Computed values

* Li<sub>3</sub>TaO<sub>4</sub> (lithium orthotantalate) (Pnma): r2SCAN calculated density 4.77 g/cm^3, atomization energy per atom 5.67 eV per atom
* NbFeAl (Imma): r2SCAN calculated density 6.69 g/cm^3, E<sub>compound</sub> − E<sub>competing</sub> phases -6 meV atom⁻¹, atomization energy per atom 5.21 eV per atom, N(E<sub>F</sub>) 0.61 per eV per atom
* Sm<sub>2</sub>Os<sub>3</sub>Zn (P6<sub>3</sub>/mmc): r2SCAN calculated density 14.08 g/cm^3, E<sub>compound</sub> − E<sub>competing</sub> phases 52 meV atom⁻¹, N(E<sub>F</sub>) 0.73 per eV per atom
* LiMg<sub>2</sub>Al<sub>2</sub>NbSi<sub>2</sub>O<sub>12</sub> (P2<sub>1</sub>): r2SCAN calculated density 3.38 g/cm^3, E<sub>compound</sub> − E<sub>competing</sub> phases 50 meV atom⁻¹, atomization energy per atom 6.13 eV per atom
* ZrSn2S6 (P-31m): r²SCAN+rVV10 calculated density 4.11 g/cm^3, E<sub>compound</sub> − E<sub>competing</sub> phases 75 meV atom⁻¹, atomization energy per atom 4.36 eV per atom
* Bi<sub>4</sub>Sb<sub>3</sub>Br<sub>21</sub> (R-3): r²SCAN+rVV10 calculated density 4.93 g/cm^3, E<sub>compound</sub> − E<sub>competing</sub> phases 11 meV atom⁻¹, atomization energy per atom 2.52 eV per atom
* Ca<sub>9</sub>Zn(AsO<sub>4</sub>)<sub>6</sub>(O<sub>2</sub>) (P1): r²SCAN+rVV10 calculated density 3.89 g/cm^3, E<sub>compound</sub> − E<sub>competing</sub> phases 23 meV atom⁻¹, atomization energy per atom 5.14 eV per atom
* CsZnPH4Br4 (Pnma): r2SCAN calculated density 3.36 g/cm^3, atomization energy per atom 2.64 eV per atom
* Sr19O18(O2) (P4/nnc): r2SCAN calculated density 4.88 g/cm^3, E<sub>compound</sub> − E<sub>competing</sub> phases 103 meV atom⁻¹, atomization energy per atom 5.14 eV per atom
* NdB6 (Pm-3m): r2SCAN calculated density 4.93 g/cm^3, E<sub>compound</sub> − E<sub>competing</sub> phases -94 meV atom⁻¹, N(E<sub>F</sub>) 0.10 per eV per atom; vs experiment: density = 4.95 g/cm³ (cubic, theoretical density)
* Yb3Al2Si3O12 (Ia-3d): r2SCAN calculated density 6.68 g/cm^3, E<sub>compound</sub> − E<sub>competing</sub> phases 7 meV atom⁻¹, atomization energy per atom 6.30 eV per atom
* Sn2GeO6 (Pbcn): r2SCAN calculated density 6.87 g/cm^3, E<sub>compound</sub> − E<sub>competing</sub> phases 49 meV atom⁻¹, atomization energy per atom 4.85 eV per atom
* Cu<sub>2</sub>Hg<sub>3</sub>BeAl<sub>2</sub>Te<sub>8</sub> (P-4): r²SCAN+rVV10 calculated density 6.48 g/cm^3, E<sub>compound</sub> − E<sub>competing</sub> phases 14 meV atom⁻¹, atomization energy per atom 2.92 eV per atom
* Ca<sub>4</sub>Mg<sub>3</sub>Ag<sub>2</sub>Cd<sub>3</sub>As<sub>8</sub> (P3m1): r2SCAN calculated density 4.93 g/cm^3, E<sub>compound</sub> − E<sub>competing</sub> phases 47 meV atom⁻¹, atomization energy per atom 3.06 eV per atom, N(E<sub>F</sub>) 0.30 per eV per atom
* MgBe<sub>3</sub>TeSe<sub>3</sub> (Pmn2<sub>1</sub>): r2SCAN calculated density 4.18 g/cm^3, E<sub>compound</sub> − E<sub>competing</sub> phases 54 meV atom⁻¹, atomization energy per atom 3.79 eV per atom
* NaNb<sub>2</sub>O<sub>5</sub> (Cmcm): r2SCAN calculated density 4.51 g/cm^3, E<sub>compound</sub> − E<sub>competing</sub> phases 77 meV atom⁻¹, atomization energy per atom 6.21 eV per atom, N(E<sub>F</sub>) 0.18 per eV per atom
* Fe<sub>2</sub>Mo<sub>3</sub>O<sub>12</sub> (ferric molybdate) (R-3): r²SCAN+U calculated density 3.38 g/cm^3, E<sub>compound</sub> − E<sub>competing</sub> phases -11 meV atom⁻¹
* Mg<sub>2</sub>Cd<sub>15</sub>Al<sub>2</sub>Si<sub>6</sub>O<sub>32</sub> (P-1): r2SCAN calculated density 5.52 g/cm^3, E<sub>compound</sub> − E<sub>competing</sub> phases 42 meV atom⁻¹, atomization energy per atom 4.68 eV per atom
* BaSr<sub>3</sub>Te<sub>2</sub>Se<sub>2</sub> (R3m): r2SCAN calculated density 4.74 g/cm^3, E<sub>compound</sub> − E<sub>competing</sub> phases 32 meV atom⁻¹, atomization energy per atom 4.32 eV per atom
* CoNi<sub>2</sub>GeAs (Pnma): r2SCAN calculated density 8.52 g/cm^3, E<sub>compound</sub> − E<sub>competing</sub> phases 84 meV atom⁻¹, atomization energy per atom 4.31 eV per atom, N(E<sub>F</sub>) 0.56 per eV per atom
* ZrPt<sub>5</sub>Al (P4/mmm): r2SCAN calculated density 15.97 g/cm^3, E<sub>compound</sub> − E<sub>competing</sub> phases 13 meV atom⁻¹, atomization energy per atom 6.40 eV per atom, N(E<sub>F</sub>) 0.27 per eV per atom
* NiHf<sub>6</sub>Te<sub>8</sub> (R-3): r2SCAN calculated density 7.32 g/cm^3, E<sub>compound</sub> − E<sub>competing</sub> phases 114 meV atom⁻¹, atomization energy per atom 4.83 eV per atom
* K<sub>2</sub>Pt<sub>4</sub>H (R3m): r2SCAN calculated density 11.70 g/cm^3, atomization energy per atom 4.08 eV per atom, N(E<sub>F</sub>) 0.283 per eV per atom
* PdSn<sub>4</sub>Te<sub>4</sub> (P-43m): r²SCAN+rVV10 calculated density 6.70 g/cm^3, E<sub>compound</sub> − E<sub>competing</sub> phases 119 meV atom⁻¹, atomization energy per atom 3.37 eV per atom, N(E<sub>F</sub>) 0.07 per eV per atom
* Cu<sub>2</sub>InAlSe<sub>3</sub>S (P1): r2SCAN calculated density 5.04 g/cm^3, E<sub>compound</sub> − E<sub>competing</sub> phases 25 meV atom⁻¹, atomization energy per atom 3.73 eV per atom
* MgSi2B12 (Pbcm): r2SCAN calculated density 2.47 g/cm^3, atomization energy per atom 5.77 eV per atom
* TaW2MoTcO15 (P21): r2SCAN calculated density 5.68 g/cm^3, E<sub>compound</sub> − E<sub>competing</sub> phases 19 meV atom⁻¹, atomization energy per atom 6.10 eV per atom
* Mg<sub>2</sub>Ta<sub>2</sub>W<sub>3</sub>N<sub>8</sub> (Cmcm): r2SCAN calculated density 11.48 g/cm^3, atomization energy per atom 6.51 eV per atom
* Li<sub>17</sub>Zr<sub>9</sub>N<sub>17</sub> (R3m): r2SCAN calculated density 4.53 g/cm^3, E<sub>compound</sub> − E<sub>competing</sub> phases 40 meV atom⁻¹, atomization energy per atom 4.98 eV per atom, N(E<sub>F</sub>) 0.05 per eV per atom
* Sc<sub>2</sub>TaCO<sub>2</sub> (P6<sub>3</sub>/mmc): r2SCAN calculated density 7.50 g/cm^3, atomization energy per atom 6.71 eV per atom, N(E<sub>F</sub>) 0.414 per eV per atom
* BaLaPt<sub>2</sub>Si<sub>6</sub> (Amm2): r2SCAN calculated density 7.30 g/cm^3, E<sub>compound</sub> − E<sub>competing</sub> phases 6 meV atom⁻¹, atomization energy per atom 5.30 eV per atom, N(E<sub>F</sub>) 0.29 per eV per atom
* NaZr<sub>2</sub>In<sub>3</sub> (P4/mmm): r²SCAN+rVV10 calculated density 6.67 g/cm^3, atomization energy per atom 3.83 eV per atom, N(E<sub>F</sub>) 0.643 per eV per atom